## clean TiN(100) surface, Mo(CO)6 adsorbed on a full inhibitor layer of 1-hexyne (bound by BuCCH → C6H9* + ½ H2; 5.6 per nm²), less one molecule per cell,, A = 1.78 nm² per cell
r²SCAN+rVV10 results
remark: not checked against measurements
molecular adsorption energy, E(surface + molecule) − E(surface) − E(molecule): -0.63 eV

## HfO2 (amorphous, bare surface), bis(ethylcyclopentadienyl)ruthenium adsorbed on a full inhibitor layer of (dimethylamino)trimethylsilane (bound by SiMe3(NMe2) → SiC3H9* + C2H6N*; 0.8 per nm²), A = 1.19 nm² per cell
r²SCAN+rVV10 results
remark: not checked against measurements; one patch of a glass that a learned potential made
molecular adsorption energy, E(surface + molecule) − E(surface) − E(molecule): -1.13 eV

## bare W(110), W(CO)6 adsorbed on a full inhibitor layer of aniline (bound by aniline → C6H6N* + ½ H2; 2.7 per nm²), less one molecule per cell,, 1.48 nm² cell
optB88-vdW//r²SCAN+rVV10 results
remark: not checked against measurements
molecular adsorption energy, E(surface + molecule) − E(surface) − E(molecule): -0.68 eV

## non-crystalline Al2O3 with 7.2 surface OH groups per square nanometer, MoO2Cl2 adsorbed on a full inhibitor layer of pinacolborane (bound by HBpin + H* → BC6H12O2* + H2; 2.7 per nm²), less one molecule per cell,, A = 1.11 nm² per cell
r²SCAN+rVV10 results
remark: not checked against measurements; includes a rearrangement of the surface; one patch of a glass that a learned potential made; the slab has a lower form
molecular adsorption energy, E(surface + molecule) − E(surface) − E(molecule): -1.48 eV

## bare Cu(111), bis(ethylcyclopentadienyl)ruthenium adsorbed on a full inhibitor layer of butyl(dimethylamino)dimethylsilane (bound by SiMe2(nBu)(NMe2) → SiC8H20N* + ½ H2; 1.3 per nm²), less one molecule per cell,, 1.48 nm² cell
r²SCAN+rVV10 results
remark: not checked against measurements
molecular adsorption energy, E(surface + molecule) − E(surface) − E(molecule): -1.12 eV

## bare (0001) face of ruthenium, H2O adsorbed on a full inhibitor layer of (diethylamino)trimethylsilane (bound by SiMe3(NEt2) → SiC7H18N* + ½ H2; 1.9 per nm²), A = 1.57 nm² per cell
r²SCAN+rVV10 results
remark: this method missed its lab check on layers' densities and losses; includes a rearrangement of the surface
molecular adsorption energy, E(surface + molecule) − E(surface) − E(molecule): -0.17 eV

## non-crystalline SiO2 with 4.1 surface OH groups per square nanometer, tris(methylcyclopentadienyl)yttrium adsorbed on a full inhibitor layer of (dimethylamino)trimethylsilane (bound by SiMe3(NMe2) + H* → SiC3H9* + C2H7N; 2.8 per nm²), A = 1.45 nm² per cell
rev-vdW-DF2//r²SCAN+rVV10 results
remark: not checked against measurements; one patch of a glass that a learned potential made; the slab has a lower form
molecular adsorption energy, E(surface + molecule) − E(surface) − E(molecule): -0.69 eV

## (0001) surface of β-Si3N4 with 6.0 OH and 6.0 NH groups per square nanometre, (benzene)(1,3-cyclohexadiene)ruthenium adsorbed, A = 1.50 nm² per cell
rev-vdW-DF2//r²SCAN+rVV10 results
remark: not checked against measurements; the slab has a lower form
molecular adsorption energy, E(surface + molecule) − E(surface) − E(molecule): -0.62 eV

## Si(100)-2×1:Cl, with a single Cl on every dimer atom, bis(ethylbenzene)molybdenum adsorbed, A = 1.18 nm² per cell
HSE06-D3(BJ)//r²SCAN+rVV10 results
remark: not checked against measurements; a structure isn't fully relaxed; an electron probably moves on adsorption; its electronic state is in doubt
molecular adsorption energy, E(surface + molecule) − E(surface) − E(molecule): -1.07 eV

## Ge(100)-2×1:H, with a single H on every dimer atom, AsH3 adsorbed, A = 1.28 nm² per cell
ωB97M-V//r²SCAN+rVV10 results
remark: not checked against measurements
molecular adsorption energy, E(surface + molecule) − E(surface) − E(molecule): -0.31 eV

## bare Pt(111), tricarbonyl(trimethylenemethane)ruthenium adsorbed on a full inhibitor layer of pyridine (bound by pyridine → C5H4N* + ½ H2; 4.2 per nm²), less one molecule per cell,, 1.67 nm² cell
r²SCAN+rVV10 results
remark: not checked against measurements; it binds more strongly between the inhibitors
molecular adsorption energy, E(surface + molecule) − E(surface) − E(molecule): -0.61 eV

## amorphous WO3 surface bearing 4.1 OH groups per square nanometer, a model of the native oxide on W metal, tetrakis(dimethylamido)hafnium adsorbed on a full inhibitor layer of 3-hexyne (bound by hexyne + H* → C6H11*; 2.7 per nm²), A = 1.46 nm² per cell
r²SCAN+rVV10 results
remark: not checked against measurements; a structure isn't fully relaxed; one patch of a glass that a learned potential made
molecular adsorption energy, E(surface + molecule) − E(surface) − E(molecule): -0.75 eV

## bare (110) face of molybdenum, MoO2Cl2 adsorbed on a full inhibitor layer of hexanethiol (bound by HexSH → C6H13S* + ½ H2; 5.9 per nm²), less one molecule per cell,, A = 1.54 nm² per cell
optB88-vdW//r²SCAN+rVV10 results
remark: not checked against measurements; it binds more strongly between the inhibitors; the adsorbed precursor is ionized, so this holds only at about one per cell; the reference layer relaxed to a lower form
molecular adsorption energy, E(surface + molecule) − E(surface) − E(molecule): -0.89 eV

## amorphous MoO3 with 4.1 OH per nm² (a model of molybdenum's native oxide), carrying the product of O-H* + Ru(EtCp)(dmpd) → O-Ru(EtCp)* + Hdmpd, H2 adsorbed, A = 1.46 nm² per cell
r²SCAN+rVV10 results
remark: not checked against measurements; one patch of a glass that a learned potential made; the precursor's own reaction is doubtful
molecular adsorption energy, E(surface + molecule) − E(surface) − E(molecule): -0.08 eV